We ran DFT-r2SCAN on Co2GeS4 in Fd-3m and found that its average vibrational frequency of the cobalt atoms is 206 cm^-1, its average vibrational frequency of the germanium atoms is 169 cm^-1 and its average vibrational frequency of the sulfur atoms is 247 cm^-1. We ran r2SCAN+U on NiCu3F6 in P-1 and found that its ⟨ω_ph⟩ is 238 cm^-1, its Debye temp. (from avg. phonon frequency) is 457 K, its width of the widest forbidden frequency range between phonon bands is 7 cm^-1, its ZPE is 44.3 meV per atom and its c_v at 298 K is 0.599 J/(g K). When BiSrBa2O6 in P2_1/c is calculated with DFT-r2SCAN, the average vibrational frequency of the barium atoms is 85 cm^-1, the average vibrational frequency of the strontium atoms is 147 cm^-1, the average vibrational frequency of the bismuth atoms is 120 cm^-1 and the average vibrational frequency of the oxygen atoms is 308 cm^-1. We ran DFT-r2SCAN on Zr5ZnSb3 in P63/mcm and found that its average vibrational frequency of the zirconium atoms is 162 cm^-1, its average vibrational frequency of the zinc atoms is 169 cm^-1 and its average vibrational frequency of the antimony atoms is 137 cm^-1. When MnTe6O13 in R-3 is calculated with r2SCAN+U, the average vibrational frequency of the manganese atoms is 188 cm^-1, the average vibrational frequency of the tellurium atoms is 174 cm^-1 and the average vibrational frequency of the oxygen atoms is 401 cm^-1. When PtRuZr2Sb2 in I-42d is calculated with DFT-r2SCAN, the average vibrational frequency of the zirconium atoms is 182 cm^-1, the average vibrational frequency of the ruthenium atoms is 181 cm^-1, the average vibrational frequency of the platinum atoms is 116 cm^-1 and the average vibrational frequency of the antimony atoms is 150 cm^-1. When SrF2 in P-62m is calculated with DFT-r2SCAN, the average vibrational frequency of the strontium atoms is 146 cm^-1 and the average vibrational frequency of the fluorine atoms is 246 cm^-1. When SnCrKS4 in Pm is calculated with DFT-r2SCAN, the average vibrational frequency of the potassium atoms is 104 cm^-1, the average vibrational frequency of the chromium atoms is 229 cm^-1, the average vibrational frequency of the tin atoms is 141 cm^-1 and the average vibrational frequency of the sulfur atoms is 247 cm^-1. We ran r2SCAN+rVV10 on GaCa2SbSe5 in Cmc2_1 and found that its average vibrational frequency of the calcium atoms is 139 cm^-1, its average vibrational frequency of the gallium atoms is 177 cm^-1, its average vibrational frequency of the antimony atoms is 109 cm^-1 and its average vibrational frequency of the selenium atoms is 129 cm^-1. We ran r2SCAN+rVV10 on 1T-TaSe2 and found that its average vibrational frequency of the tantalum atoms is 113 cm^-1 and its average vibrational frequency of the selenium atoms is 176 cm^-1. When CuPbP2O7 in P2_1/c is calculated with DFT-r2SCAN, the average vibrational frequency of the lead atoms is 69 cm^-1, the average vibrational frequency of the copper atoms is 200 cm^-1, the average vibrational frequency of the phosphorus atoms is 630 cm^-1 and the average vibrational frequency of the oxygen atoms is 507 cm^-1. We ran r2SCAN+rVV10 on Bi2BaF12 in P-1 and found that its average vibrational frequency of the barium atoms is 92 cm^-1, its average vibrational frequency of the bismuth atoms is 152 cm^-1 and its average vibrational frequency of the fluorine atoms is 290 cm^-1. We ran r2SCAN+rVV10 on C8H10Br2MnN4O2 in C2/c and found that its average vibrational frequency of the manganese atoms is 170 cm^-1, its average vibrational frequency of the carbon atoms is 879 cm^-1, its average vibrational frequency of the oxygen atoms is 321 cm^-1, its average vibrational frequency of the nitrogen atoms is 736 cm^-1, its average vibrational frequency of the hydrogen atoms is 1653 cm^-1 and its average vibrational frequency of the bromine atoms is 85 cm^-1. When CrAg2F6 in P-1 is calculated with r2SCAN+U, the average vibrational frequency of the silver atoms is 90 cm^-1, the average vibrational frequency of the chromium atoms is 359 cm^-1 and the average vibrational frequency of the fluorine atoms is 266 cm^-1. When Be12Cr in I4/mmm is calculated with DFT-r2SCAN, the average vibrational frequency of the chromium atoms is 220 cm^-1 and the average vibrational frequency of the beryllium atoms is 524 cm^-1. When Al18Mo2Mg3 in Fd-3m is calculated with DFT-r2SCAN, the average vibrational frequency of the magnesium atoms is 177 cm^-1, the average vibrational frequency of the molybdenum atoms is 201 cm^-1 and the average vibrational frequency of the aluminum atoms is 245 cm^-1.